First-principles data

V5Co (Cmmm) by r²SCAN => largest atomic moment 1.20 μB, magnetisation 0.04 T, size of the spin polarisation at Fermi level 27 %, lead of parallel spins over the best other order 30 meV per magnetic atom
U2RhGe2 (C2/m, no. 12) by r²SCAN (remark: the magnetic order is undecided) => largest atomic moment 2.29 μB, magnetisation 0.00 T, size of the spin polarisation at Fermi level 0.00 %, lead of parallel spins over the best other order -2 meV per magnetic atom
MnFeCo2 (Fm-3m, no. 225) by r²SCAN => largest atomic moment 3.15 μB, magnetisation 2.31 T, size of the spin polarisation at Fermi level 21 %, lead of parallel spins over the best other order 260 meV per magnetic atom
PrFeGe2O7 (P21/c, no. 14) by r²SCAN+U (remark: 4f moments left out) => largest atomic moment 3.91 μB, magnetisation 0.00 T, lead of parallel spins over the best other order -5 meV per magnetic atom
Ca7Sn16NbO32 (Cm) by r²SCANh (remark: the magnetic order is undecided) => largest atomic moment 1.24 μB, magnetisation 0.04 T
NbVO4 (P21/c, no. 14) by r²SCAN+U => largest atomic moment 1.46 μB, magnetisation 0.00 T
Ag3Zr2F14 (P-1, no. 2) by r²SCAN => largest atomic moment 0.61 μB, magnetisation 0.00 T, lead of parallel spins over the best other order -40 meV per magnetic atom
Y2PdGa (Pmma) by r²SCAN (remark: the magnetic order is undecided) => largest atomic moment 0.04 μB, magnetisation 0.03 T, size of the spin polarisation at Fermi level 6 %
Co3CdN (Pm-3m, no. 221) by r²SCAN => largest atomic moment 1.25 μB, magnetisation 0.78 T, size of the spin polarisation at Fermi level 49 %, lead of parallel spins over the best other order 46 meV per magnetic atom
Gd3BiO3 (C2/m) by r²SCAN => largest atomic moment 6.86 μB, magnetisation 0.00 T, lead of parallel spins over the best other order -9 meV per magnetic atom
Fe3B2 (P4/mbm) by r²SCAN => largest atomic moment 2.67 μB, magnetisation 1.90 T, size of the spin polarisation at Fermi level 32 %, lead of parallel spins over the best other order 125 meV per magnetic atom
PbNi2InO6 (R3, no. 146) by r²SCAN => largest atomic moment 1.33 μB, magnetisation 0.32 T, size of the spin polarisation at Fermi level 100 %, lead of parallel spins over the best other order 5 meV per magnetic atom
Al15Sn8MoO32 (P1, no. 1) by r²SCAN => largest atomic moment 1.12 μB, magnetisation 0.04 T
Ag6PdF12 (R-3, no. 148) by r²SCAN => largest atomic moment 0.23 μB, magnetisation 0.08 T, size of the spin polarisation at Fermi level 100 %, lead of parallel spins over the best other order 6 meV per magnetic atom
Sc3MnC3 (Cmcm, no. 63) by r²SCAN => largest atomic moment 1.10 μB, magnetisation 0.00 T, size of the spin polarisation at Fermi level 0.00 %, lead of parallel spins over the best other order -42 meV per magnetic atom
TbMnO3 (terbium manganite) (Pnma, no. 62) by r²SCAN (remark: 4f moments left out) => largest atomic moment 3.23 μB, magnetisation 0.00 T, lead of parallel spins over the best other order -6 meV per magnetic atom